Calculated properties

* PaLi2Na2Se4 (C2/m): DFT (r2SCAN) volume 25 Å³ per atom